Relaxed structures from a DFT study of Pb on Mg's site in MgZnSe2 (P-4m2)

They can include metastable forms and reference structures, such as a clean host or a free molecule. Learned potentials proposed many of the starting structures, and made any amorphous part.

A periodic cell (Mg11PbSe24Zn12, charge +2), relaxed in r2SCAN+rVV10:
48
Lattice="-4.0806 -8.1612 -5.8158 4.0806 -8.1612 5.8158 -8.1612 4.0806 5.8158" pbc="T T T"
Zn -6.205 -6.145 -2.862
Se -6.12 -4.084 -1.551
Se -2.067 -12.221 -1.529
Se -6.113 -8.171 -1.523
Se -2.041 -8.163 -1.505
Se -2.068 -4.099 -1.538
Mg -4.084 -8.163 0.019
Mg -4.099 -4.107 0.004
Mg -8.078 -4.089 0.064
Se -4.08 -10.206 1.536
Se -0.009 -10.198 1.536
Se -8.135 -6.142 1.521
Se -4.082 -6.128 1.523
Se -0.005 -6.126 1.536
Se -4.098 -2.058 1.506
Se -8.139 -2.024 1.511
Se 0.004 -14.203 1.588
Se 0.007 -2.127 1.585
Zn -2.049 -10.19 2.913
Zn -6.126 -10.095 2.856
Zn -10.095 -6.092 2.946
Zn -6.099 -6.108 2.913
Zn -2.06 -6.121 2.896
Zn -10.093 -2.072 2.95
Zn -6.117 -2.062 2.915
Zn -2.143 -2.036 2.946
Se -6.018 -12.241 4.222
Se 1.937 -8.159 4.215
Se -2.026 -8.154 4.276
Se -6.11 -8.143 4.3
Se -6.128 -4.083 4.29
Se -2.038 -4.081 4.267
Se -6.111 -0.019 4.291
Mg -4.063 -8.152 5.801
Mg -8.163 -8.086 5.759
Mg -8.144 -4.081 5.821
Mg -4.083 -4.077 5.784
Mg -0.029 -4.053 5.809
Mg -8.164 -0.079 5.754
Mg -4.075 -0.009 5.811
Mg -0.079 -8.157 5.879
Se -4.077 -6.109 7.323
Se -0.016 -6.089 7.339
Se -4.074 -2.052 7.329
Zn -6.108 -6.208 8.656
Zn -2.063 -6.214 8.684
Zn -6.105 -1.944 8.656
Pb -4.082 -4.086 11.613

A periodic cell (Mg11PbSe24Zn12), relaxed in r2SCAN+rVV10 with forces of up to 0.14 eV/Å left:
48
Lattice="-4.0806 -8.1612 -5.8158 4.0806 -8.1612 5.8158 -8.1612 4.0806 5.8158" pbc="T T T"
Zn -1.986 -10.234 -2.816
Zn -6.137 -6.078 -2.825
Se -2.005 -12.304 -1.498
Se -6.113 -8.149 -1.499
Se -2.016 -8.145 -1.523
Se -6.07 -4.03 -1.473
Se -1.99 -4.014 -1.472
Mg -4.057 -12.265 0.002
Mg -8.149 -8.148 0.019
Mg -4.052 -8.125 -0.013
Pb -12.214 -4.083 -0.011
Mg -8.092 -4.059 0.039
Mg -4.033 -4.064 0.033
Se -4.021 -10.182 1.457
Se -0.022 -10.199 1.487
Se -8.164 -6.11 1.546
Se -4.083 -6.11 1.536
Se -0.046 -6.128 1.502
Se -8.15 -2.021 1.552
Se -4.063 -2.036 1.563
Se 0.034 -14.044 1.747
Se 0.005 -2.275 1.765
Zn -6.062 -10.164 2.816
Zn -2.033 -10.202 2.901
Zn -6.118 -6.116 2.918
Zn -2.053 -6.125 2.924
Zn -6.108 -2.035 2.928
Zn -2.081 -2.075 3.015
Zn -10.129 -1.982 3
Se -5.812 -12.235 4.075
Se 1.795 -8.173 4.092
Se -6.119 -8.177 4.27
Se -2.086 -8.172 4.284
Se -6.113 -4.079 4.299
Se -6.096 0.015 4.296
Se -2.058 -4.13 4.357
Mg -4.1 -8.167 5.814
Mg -0.054 -8.201 5.802
Mg -8.138 -8.15 5.813
Mg -8.153 -4.078 5.816
Mg -8.121 -0.012 5.833
Mg -4.097 -4.099 5.851
Se 0.078 -6.166 7.305
Se -4.079 -2.037 7.339
Se -4.064 -6.143 7.354
Zn -6.146 -6.162 8.657
Zn -1.969 -6.162 8.655
Zn -6.158 -2.016 8.656

A periodic cell (Mg11PbSe24Zn12, charge +1, atomic moments summing to 0.7 μB), relaxed in r2SCAN+rVV10:
48
Lattice="-4.0806 -8.1612 -5.8158 4.0806 -8.1612 5.8158 -8.1612 4.0806 5.8158" pbc="T T T"
Zn -6.177 -6.116 -2.854
Se -2.046 -12.259 -1.516
Se -6.119 -8.165 -1.522
Se -2.032 -8.158 -1.518
Se -6.111 -4.061 -1.52
Se -2.037 -4.06 -1.514
Mg -8.156 -8.161 -0.001
Mg -4.075 -8.147 -0.007
Mg -8.099 -4.076 0.049
Mg -4.076 -4.088 0.006
Se -4.063 -10.192 1.495
Se -0.023 -10.199 1.509
Se -8.153 -6.129 1.527
Se -4.088 -6.121 1.519
Se -0.027 -6.125 1.512
Se -8.151 -2.024 1.528
Se -4.083 -2.048 1.523
Se 0.009 -14.128 1.651
Se 0.006 -2.202 1.655
Zn -6.102 -10.133 2.844
Zn -2.05 -10.194 2.903
Zn -6.11 -6.113 2.908
Zn -2.061 -6.122 2.9
Zn -6.114 -2.052 2.914
Zn -10.128 -6.123 2.961
Zn -2.106 -2.059 2.959
Zn -10.127 -2.033 2.961
Se 1.859 -8.163 4.149
Se -5.936 -12.241 4.157
Se -6.122 -8.158 4.283
Se -2.065 -8.16 4.276
Se -6.125 -4.082 4.289
Se -2.057 -4.103 4.304
Se -6.106 -0.004 4.285
Mg -4.09 -8.16 5.805
Mg -0.072 -8.176 5.833
Mg -8.159 -8.118 5.782
Mg -8.152 -4.08 5.813
Mg -4.096 -4.084 5.814
Mg -0.014 -4.075 5.809
Mg -8.147 -0.048 5.781
Se -4.078 -6.125 7.331
Se 0.02 -6.125 7.316
Se -4.08 -2.042 7.33
Zn -6.132 -6.181 8.655
Zn -2.027 -6.186 8.668
Zn -6.133 -1.98 8.656
Pb -4.08 -4.086 11.612

A periodic cell (Mg23PbSe48Zn24, charge +2), relaxed in r2SCAN+rVV10:
96
Lattice="0 8.1612 11.6317 8.1612 -12.2419 0 8.1612 12.2419 0" pbc="T T T"
Mg 8.161 -4.074 0.004
Mg 8.163 0.005 0.006
Mg 8.162 4.078 0.004
Mg 4.178 0.001 0.065
Mg 12.147 0.004 0.063
Se 8.162 -6.122 1.533
Se 4.1 -2.055 1.522
Se 12.227 -2.052 1.519
Se 8.163 -2.037 1.524
Se 8.164 2.044 1.528
Se 4.101 2.057 1.524
Se 12.228 2.056 1.524
Se 4.083 6.123 1.525
Se 8.16 6.125 1.533
Se 12.244 6.121 1.528
Se 8.161 -10.121 1.588
Se 8.159 10.118 1.584
Zn 6.116 -6.113 2.897
Zn 10.21 -6.112 2.894
Zn 6.147 -2.039 2.924
Zn 10.181 -2.039 2.921
Zn 6.147 2.046 2.93
Zn 10.182 2.044 2.927
Zn 6.115 6.11 2.9
Zn 10.208 6.11 2.898
Zn 2.154 2.036 2.966
Zn 14.174 2.033 2.97
Zn 6.01 10.202 2.963
Zn 10.311 10.2 2.961
Se 6.118 -4.085 4.288
Se 10.208 -4.084 4.285
Se 2.037 -0.005 4.292
Se 6.118 -0.001 4.293
Se 10.212 -0.002 4.291
Se 14.289 -0.005 4.296
Se 2.035 4.087 4.279
Se 6.119 4.089 4.29
Se 10.204 4.088 4.288
Se 14.291 4.085 4.282
Se 6.131 8.16 4.281
Se 10.19 8.157 4.281
Mg 8.163 -4.079 5.792
Mg 4.095 0.011 5.825
Mg 8.165 0.019 5.803
Mg 12.23 0.009 5.828
Mg 4.084 4.077 5.814
Mg 8.162 4.08 5.814
Mg 12.238 4.075 5.81
Mg 4.077 8.164 5.806
Mg 8.16 8.166 5.827
Mg 12.242 8.163 5.802
Mg 8.164 12.248 5.838
Mg 8.163 16.309 5.813
Se 8.164 -6.113 7.337
Se 8.167 -2.044 7.337
Se 4.08 2.046 7.344
Se 8.164 2.038 7.341
Se 12.248 2.046 7.344
Se 4.092 6.129 7.342
Se 8.162 6.12 7.337
Se 12.231 6.126 7.338
Se 4.095 10.196 7.347
Se 8.164 10.207 7.341
Se 12.232 10.197 7.344
Se 8.164 14.291 7.346
Zn 6.122 -1.928 8.653
Zn 10.208 -1.927 8.664
Zn 6.125 2.062 8.706
Zn 10.203 2.063 8.705
Zn 2.046 6.013 8.664
Zn 14.276 6.013 8.652
Zn 6.138 6.107 8.725
Zn 10.188 6.108 8.724
Zn 6.138 10.218 8.731
Zn 10.19 10.219 8.73
Zn 6.121 14.267 8.713
Zn 10.206 14.265 8.713
Se 2.145 8.16 10.041
Se 14.182 8.164 10.04
Se 6.109 0.013 10.106
Se 10.217 0.016 10.11
Se 2.056 4.07 10.112
Se 6.129 4.079 10.105
Se 10.194 4.08 10.104
Se 14.267 4.073 10.107
Se 6.125 8.162 10.088
Se 10.2 8.162 10.086
Se 6.129 12.248 10.106
Se 10.197 12.247 10.107
Pb 8.163 -4.082 11.615
Mg 8.161 0.083 11.572
Mg 4.104 4.064 11.628
Mg 12.22 4.066 11.625
Mg 4.102 12.259 11.629
Mg 12.225 12.258 11.628
Mg 8.158 16.24 11.569

A periodic cell (Mg23PbSe48Zn24), relaxed in r2SCAN+rVV10:
96
Lattice="0 8.1612 11.6317 8.1612 -12.2419 0 8.1612 12.2419 0" pbc="T T T"
Mg 4.08 -4.079 0.007
Mg 12.246 -4.081 0.005
Mg 8.166 -4.046 0.003
Pb 0.003 0.006 0.005
Mg 4.146 -0.001 0.007
Mg 8.168 -0.008 0
Mg 12.188 -0.003 0.005
Mg 8.164 8.079 0
Se 8.165 -6.065 1.536
Se 4.08 -2.042 1.539
Se 8.161 -2.027 1.54
Se 12.246 -2.043 1.54
Se 4.083 2.041 1.53
Se 8.161 2.02 1.516
Se 12.251 2.04 1.528
Se 4.088 6.115 1.523
Se 8.16 6.052 1.522
Se 12.246 6.119 1.522
Se 8.175 -9.924 1.712
Se 8.162 9.933 1.719
Zn 6.121 -6.111 2.905
Zn 10.209 -6.112 2.907
Zn 6.122 -2.04 2.918
Zn 10.201 -2.042 2.919
Zn 6.13 2.031 2.9
Zn 10.197 2.035 2.893
Zn 6.124 6.104 2.908
Zn 10.201 6.103 2.899
Zn 2.089 2.097 2.979
Zn 14.256 2.096 2.964
Zn 6.081 10.153 2.984
Zn 10.243 10.152 2.982
Se 6.12 -4.077 4.294
Se 10.2 -4.078 4.297
Se 2.034 0.008 4.275
Se 6.123 0.003 4.29
Se 10.2 0.005 4.284
Se 14.301 0.013 4.274
Se 2.074 4.133 4.344
Se 6.14 4.058 4.279
Se 10.185 4.062 4.277
Se 14.266 4.129 4.339
Se 6.091 8.104 4.34
Se 10.226 8.099 4.333
Mg 8.158 -4.082 5.813
Mg 4.069 0.03 5.789
Mg 8.163 0.008 5.808
Mg 12.257 0.032 5.777
Mg 0.006 4.085 5.823
Mg 4.128 4.055 5.817
Mg 8.164 4.071 5.816
Mg 12.204 4.063 5.809
Mg 4.057 8.141 5.842
Mg 8.159 8.144 5.82
Mg 12.259 8.146 5.833
Mg 8.167 12.247 5.815
Se 8.169 -6.121 7.342
Se 8.161 -2.032 7.325
Se 8.162 2.037 7.346
Se 12.241 2.034 7.341
Se 4.133 6.077 7.318
Se 8.165 6.104 7.343
Se 12.206 6.091 7.314
Se 4.127 10.238 7.276
Se 8.162 10.2 7.322
Se 12.204 10.232 7.284
Se 8.164 14.282 7.341
Se 4.088 2.034 7.351
Zn 6.081 -1.994 8.645
Zn 10.246 -1.994 8.638
Zn 6.126 2.042 8.731
Zn 10.203 2.043 8.721
Zn 2.088 6.066 8.666
Zn 6.138 6.117 8.737
Zn 10.197 6.115 8.727
Zn 14.254 6.066 8.66
Zn 6.128 10.204 8.704
Zn 10.197 10.201 8.706
Zn 6.12 14.274 8.716
Zn 10.205 14.275 8.722
Se 2.297 8.167 9.905
Se 14.037 8.161 9.903
Se 6.122 -0.003 10.1
Se 10.203 -0.004 10.093
Se 2.044 4.071 10.106
Se 6.123 4.077 10.118
Se 10.204 4.077 10.114
Se 14.287 4.068 10.107
Se 6.164 8.168 10.096
Se 10.173 8.164 10.089
Se 6.117 12.234 10.101
Se 10.207 12.234 10.098
Mg 8.164 0.083 11.62
Mg 4.077 12.236 11.627
Mg 8.161 12.202 11.612
Mg 12.242 12.239 11.629

A periodic cell (Mg23PbSe48Zn24, charge +1, atomic moments summing to 0.7 μB), relaxed in r2SCAN+rVV10:
96
Lattice="0 8.1612 11.6317 8.1612 -12.2419 0 8.1612 12.2419 0" pbc="T T T"
Mg 4.09 -4.088 0.002
Mg 8.163 -4.064 0.002
Mg 4.157 0 0.039
Mg 8.16 -0.003 0.005
Mg 12.162 -0.003 0.034
Se 8.163 -6.097 1.535
Se 4.085 -2.048 1.533
Se 8.163 -2.035 1.533
Se 12.243 -2.049 1.53
Se 4.087 2.049 1.529
Se 8.162 2.031 1.523
Se 12.243 2.045 1.525
Se 4.082 6.119 1.524
Se 8.162 6.09 1.528
Se 12.244 6.118 1.525
Se 8.165 -10.03 1.649
Se 8.164 10.031 1.654
Zn 6.117 -6.115 2.903
Zn 10.208 -6.112 2.902
Zn 6.133 -2.042 2.921
Zn 10.195 -2.041 2.918
Zn 6.137 2.037 2.916
Zn 10.194 2.035 2.906
Zn 6.118 6.108 2.901
Zn 10.206 6.107 2.901
Zn 2.112 2.067 2.967
Zn 14.216 2.063 2.965
Zn 6.054 10.181 2.975
Zn 10.272 10.181 2.975
Se 6.12 -4.083 4.291
Se 10.204 -4.081 4.29
Se 2.033 0.006 4.287
Se 6.121 -0.002 4.291
Se 10.207 0 4.288
Se 14.292 0.005 4.287
Se 2.054 4.108 4.313
Se 6.13 4.074 4.283
Se 10.195 4.071 4.279
Se 14.273 4.103 4.312
Se 6.114 8.134 4.308
Se 10.207 8.132 4.308
Mg 8.162 -4.082 5.802
Mg 4.082 0.019 5.807
Mg 8.164 0.011 5.808
Mg 12.242 0.017 5.808
Mg 4.106 4.07 5.815
Mg 8.163 4.076 5.814
Mg 12.217 4.067 5.81
Mg 4.069 8.154 5.82
Mg 8.161 8.154 5.828
Mg 12.251 8.152 5.816
Mg 8.162 12.246 5.828
Mg 8.163 16.318 5.819
Se 8.163 -6.116 7.342
Se 8.163 -2.042 7.333
Se 4.083 2.04 7.346
Se 8.164 2.037 7.344
Se 12.244 2.04 7.345
Se 4.11 6.108 7.33
Se 8.162 6.11 7.342
Se 12.214 6.105 7.325
Se 4.105 10.214 7.316
Se 8.161 10.203 7.334
Se 12.218 10.214 7.311
Se 8.164 14.287 7.344
Zn 6.101 -1.966 8.65
Zn 10.221 -1.966 8.655
Zn 6.124 2.048 8.718
Zn 10.202 2.049 8.716
Zn 2.064 6.049 8.662
Zn 14.259 6.046 8.655
Zn 6.135 6.111 8.732
Zn 10.19 6.11 8.728
Zn 6.129 10.207 8.72
Zn 10.194 10.208 8.717
Zn 6.122 14.273 8.717
Zn 10.204 14.273 8.718
Se 2.222 8.163 9.973
Se 14.095 8.162 9.965
Se 6.117 -0.001 10.102
Se 10.209 0.001 10.104
Se 2.049 4.078 10.106
Se 6.124 4.076 10.11
Se 10.202 4.077 10.109
Se 14.279 4.077 10.104
Se 6.139 8.162 10.093
Se 10.181 8.162 10.09
Se 6.122 12.24 10.102
Se 10.203 12.239 10.101
Pb 8.156 -4.082 11.618
Mg 8.162 0.077 11.598
Mg 12.237 4.073 11.63
Mg 4.09 12.247 11.628
Mg 8.162 12.222 11.624
Mg 12.235 12.246 11.628
Mg 8.162 16.245 11.601

A periodic cell (Mg11PbSe24Zn12, charge +2), relaxed in HSE06:
48
Lattice="-4.0806 -8.1612 -5.8158 4.0806 -8.1612 5.8158 -8.1612 4.0806 5.8158" pbc="T T T"
Zn -6.219 -6.143 -2.849
Se -2.068 -12.222 -1.524
Se -6.11 -8.172 -1.519
Se -2.041 -8.163 -1.503
Se -6.12 -4.084 -1.545
Se -2.065 -4.1 -1.532
Mg -4.081 -8.164 0.021
Mg -4.099 -4.108 0.003
Mg -8.076 -4.087 0.063
Se -4.081 -10.206 1.534
Se -0.009 -10.198 1.535
Se -8.138 -6.14 1.515
Se -4.082 -6.128 1.519
Se -0.005 -6.124 1.532
Se -4.095 -2.055 1.5
Se -8.142 -2.025 1.506
Se -0.001 -14.217 1.571
Se 0.004 -2.11 1.565
Zn -6.126 -10.085 2.85
Zn -2.05 -10.19 2.916
Zn -6.098 -6.108 2.911
Zn -2.06 -6.119 2.898
Zn -6.115 -2.062 2.912
Zn -10.089 -6.093 2.953
Zn -10.088 -2.071 2.954
Zn -2.151 -2.037 2.954
Se -6.038 -12.242 4.239
Se 1.961 -8.16 4.234
Se -2.028 -8.153 4.279
Se -6.113 -8.144 4.305
Se -6.126 -4.082 4.292
Se -2.037 -4.08 4.272
Se -6.108 -0.019 4.295
Mg -4.062 -8.152 5.798
Mg -8.165 -8.083 5.758
Mg -8.143 -4.081 5.821
Mg -4.081 -4.077 5.783
Mg -0.03 -4.052 5.811
Mg -8.162 -0.082 5.752
Mg -4.071 -0.011 5.812
Mg -0.081 -8.156 5.875
Se -4.077 -6.109 7.318
Se -0.016 -6.092 7.333
Se -4.075 -2.053 7.327
Zn -6.108 -6.222 8.649
Zn -2.062 -6.224 8.674
Zn -6.108 -1.935 8.651
Pb -4.079 -4.083 11.616

A periodic cell (Mg11PbSe24Zn12, charge +1, net moment 1 μB), relaxed in HSE06:
48
Lattice="-4.0806 -8.1612 -5.8158 4.0806 -8.1612 5.8158 -8.1612 4.0806 5.8158" pbc="T T T"
Zn -6.177 -6.116 -2.852
Se -2.047 -12.259 -1.511
Se -6.118 -8.165 -1.516
Se -2.032 -8.158 -1.513
Se -6.11 -4.061 -1.514
Se -2.037 -4.061 -1.509
Mg -8.155 -8.162 -0.001
Mg -4.075 -8.147 -0.007
Mg -8.098 -4.076 0.049
Mg -4.077 -4.088 0.006
Se -4.062 -10.192 1.489
Se -0.024 -10.199 1.504
Se -8.153 -6.13 1.522
Se -4.087 -6.121 1.513
Se -0.028 -6.125 1.507
Se -8.152 -2.024 1.522
Se -4.083 -2.048 1.517
Se 0.008 -14.128 1.647
Se 0.005 -2.202 1.65
Zn -6.102 -10.132 2.842
Zn -2.051 -10.194 2.905
Zn -6.11 -6.112 2.907
Zn -2.061 -6.122 2.902
Zn -6.114 -2.051 2.913
Zn -10.129 -6.124 2.961
Zn -2.107 -2.059 2.962
Zn -10.128 -2.034 2.96
Se -5.935 -12.24 4.161
Se 1.859 -8.163 4.155
Se -6.121 -8.157 4.288
Se -2.065 -8.16 4.281
Se -6.124 -4.081 4.294
Se -2.056 -4.103 4.31
Se -6.105 -0.003 4.29
Mg -4.089 -8.16 5.805
Mg -0.073 -8.177 5.833
Mg -8.159 -8.118 5.782
Mg -8.151 -4.08 5.813
Mg -4.095 -4.085 5.813
Mg -0.015 -4.075 5.809
Mg -8.146 -0.048 5.781
Se -4.079 -6.125 7.326
Se 0.021 -6.125 7.311
Se -4.08 -2.043 7.325
Zn -6.133 -6.181 8.654
Zn -2.027 -6.186 8.666
Zn -6.134 -1.98 8.656
Pb -4.08 -4.086 11.612

A periodic cell (Mg11PbSe24Zn12), relaxed in HSE06:
48
Lattice="-4.0806 -8.1612 -5.8158 4.0806 -8.1612 5.8158 -8.1612 4.0806 5.8158" pbc="T T T"
Zn -1.986 -10.237 -2.82
Zn -6.136 -6.079 -2.829
Se -2.006 -12.304 -1.492
Se -6.114 -8.149 -1.492
Se -2.014 -8.15 -1.518
Se -6.072 -4.033 -1.468
Se -1.989 -4.016 -1.469
Mg -8.15 -8.149 0.02
Mg -4.05 -8.126 -0.014
Pb -12.216 -4.083 -0.009
Mg -8.095 -4.059 0.04
Mg -4.031 -4.064 0.033
Se -4.025 -10.182 1.454
Se -0.021 -10.2 1.481
Se -8.163 -6.111 1.538
Se -4.081 -6.111 1.529
Se -0.042 -6.125 1.495
Se -8.15 -2.021 1.55
Se -4.061 -2.035 1.559
Se 0.032 -14.059 1.724
Se 0.01 -2.258 1.742
Zn -6.062 -10.166 2.824
Zn -2.033 -10.202 2.902
Zn -6.117 -6.114 2.914
Zn -2.05 -6.125 2.923
Zn -6.106 -2.034 2.929
Zn -2.072 -2.074 3.011
Zn -10.135 -1.986 2.996
Se -5.832 -12.238 4.099
Se 1.807 -8.171 4.111
Se -6.119 -8.172 4.274
Se -2.089 -8.171 4.292
Se -6.114 -4.079 4.304
Se -6.095 0.015 4.303
Se -2.06 -4.128 4.362
Mg -4.104 -8.167 5.816
Mg -0.055 -8.2 5.802
Mg -8.137 -8.15 5.811
Mg -8.152 -4.078 5.817
Mg 0.022 -4.103 5.818
Mg -8.118 -0.009 5.833
Mg -4.1 -4.099 5.852
Se 0.075 -6.165 7.301
Se -4.065 -6.143 7.347
Se -4.075 -2.038 7.334
Zn -6.145 -6.158 8.659
Zn -1.972 -6.162 8.658
Zn -6.155 -2.017 8.658

A periodic cell (Mg11PbSe24Zn12, charge +2), relaxed in DD-RSH-CAM:
48
Lattice="-4.0806 -8.1612 -5.8158 4.0806 -8.1612 5.8158 -8.1612 4.0806 5.8158" pbc="T T T"
Zn -6.219 -6.143 -2.847
Se -2.068 -12.225 -1.508
Se -6.108 -8.172 -1.504
Se -2.042 -8.163 -1.488
Se -6.119 -4.084 -1.53
Se -2.065 -4.097 -1.516
Mg -4.081 -8.165 0.021
Mg -4.099 -4.108 0.003
Mg -8.073 -4.086 0.063
Se -4.08 -10.206 1.519
Se -0.009 -10.197 1.521
Se -8.14 -6.14 1.5
Se -4.083 -6.128 1.504
Se -0.006 -6.124 1.518
Se -4.094 -2.054 1.484
Se 0.003 -2.109 1.547
Se -8.143 -2.024 1.491
Se -0.001 -14.218 1.552
Zn -6.125 -10.085 2.848
Zn -2.05 -10.19 2.916
Zn -6.099 -6.108 2.911
Zn -2.061 -6.119 2.898
Zn -6.115 -2.062 2.911
Zn -10.09 -6.095 2.955
Zn -10.088 -2.069 2.956
Zn -2.151 -2.038 2.955
Se -6.04 -12.241 4.257
Se -2.028 -8.153 4.294
Se 1.964 -8.16 4.252
Se -6.114 -8.145 4.321
Se -6.126 -4.082 4.307
Se -2.036 -4.081 4.287
Se -6.107 -0.017 4.31
Mg -4.061 -8.151 5.798
Mg -8.166 -8.08 5.757
Mg -8.144 -4.081 5.821
Mg -4.08 -4.078 5.782
Mg -0.03 -4.053 5.811
Mg -8.163 -0.084 5.75
Mg -4.07 -0.012 5.812
Mg -0.082 -8.156 5.875
Se -4.077 -6.109 7.303
Se -0.013 -6.093 7.318
Se -4.075 -2.054 7.312
Zn -6.108 -6.222 8.648
Zn -2.06 -6.224 8.671
Zn -6.108 -1.935 8.65
Pb -4.078 -4.083 11.617

A periodic cell (Mg11PbSe24Zn12, charge +1, net moment 1 μB), relaxed in DD-RSH-CAM:
48
Lattice="-4.0806 -8.1612 -5.8158 4.0806 -8.1612 5.8158 -8.1612 4.0806 5.8158" pbc="T T T"
Zn -6.181 -6.111 -2.849
Se -2.043 -12.266 -1.496
Se -6.116 -8.163 -1.505
Se -2.036 -8.158 -1.507
Se -6.103 -4.06 -1.5
Se -2.034 -4.056 -1.492
Mg -8.153 -8.162 -0.001
Mg -4.073 -8.147 -0.006
Mg -8.09 -4.074 0.046
Mg -4.073 -4.086 0.009
Se -4.062 -10.194 1.474
Se -0.024 -10.195 1.49
Se -8.157 -6.127 1.506
Se -4.087 -6.12 1.501
Se -0.029 -6.129 1.492
Se -8.154 -2.025 1.509
Se -4.08 -2.043 1.505
Se 0.009 -14.134 1.628
Se 0.006 -2.192 1.629
Zn -6.099 -10.131 2.838
Zn -2.051 -10.196 2.903
Zn -6.112 -6.114 2.907
Zn -2.061 -6.122 2.904
Zn -6.114 -2.049 2.912
Zn -10.127 -6.129 2.966
Zn -2.109 -2.061 2.967
Zn -10.125 -2.028 2.965
Se -5.946 -12.241 4.184
Se 1.871 -8.164 4.174
Se -6.125 -8.161 4.301
Se -2.071 -8.162 4.294
Se -6.125 -4.081 4.306
Se -2.055 -4.104 4.325
Se -6.107 0 4.305
Mg -4.091 -8.16 5.805
Mg -0.077 -8.177 5.829
Mg -8.16 -8.112 5.783
Mg -8.155 -4.08 5.81
Mg -4.095 -4.087 5.813
Mg -0.012 -4.078 5.809
Mg -8.147 -0.052 5.783
Se -4.079 -6.124 7.317
Se 0.025 -6.13 7.294
Se -4.081 -2.045 7.314
Zn -6.136 -6.186 8.651
Zn -2.022 -6.189 8.661
Zn -6.138 -1.978 8.652
Pb -4.084 -4.082 11.615

A periodic cell (Mg11PbSe24Zn12), relaxed in DD-RSH-CAM:
48
Lattice="-4.0806 -8.1612 -5.8158 4.0806 -8.1612 5.8158 -8.1612 4.0806 5.8158" pbc="T T T"
Zn -1.983 -10.239 -2.818
Zn -6.139 -6.077 -2.828
Se -2.006 -12.306 -1.476
Se -6.114 -8.148 -1.478
Se -2.015 -8.149 -1.506
Se -6.068 -4.032 -1.452
Se -1.988 -4.014 -1.452
Mg -8.149 -8.149 0.02
Mg -4.05 -8.125 -0.016
Pb -12.216 -4.083 -0.01
Mg -8.091 -4.058 0.04
Mg -4.029 -4.063 0.035
Se -4.024 -10.181 1.437
Se -0.023 -10.198 1.465
Se -8.162 -6.11 1.523
Se -4.08 -6.111 1.515
Se -0.043 -6.127 1.479
Se -8.15 -2.021 1.536
Se -4.06 -2.034 1.545
Se 0.032 -14.054 1.715
Se 0.011 -2.263 1.732
Zn -6.059 -10.164 2.823
Zn -2.033 -10.203 2.901
Zn -6.116 -6.114 2.914
Zn -2.049 -6.126 2.924
Zn -6.106 -2.034 2.929
Zn -2.074 -2.075 3.013
Zn -10.133 -1.984 2.998
Se -5.824 -12.239 4.109
Se 1.8 -8.172 4.121
Se -6.121 -8.172 4.289
Se -2.093 -8.172 4.306
Se -6.113 -4.079 4.318
Se -6.095 0.016 4.318
Se -2.06 -4.129 4.378
Mg -4.106 -8.168 5.816
Mg -0.059 -8.2 5.801
Mg -8.137 -8.148 5.812
Mg -8.152 -4.078 5.815
Mg 0.022 -4.103 5.818
Mg -8.118 -0.011 5.834
Mg -4.101 -4.099 5.853
Se 0.075 -6.167 7.284
Se -4.066 -6.143 7.334
Se -4.075 -2.038 7.32
Zn -6.148 -6.161 8.657
Zn -1.97 -6.163 8.656
Zn -6.157 -2.015 8.657
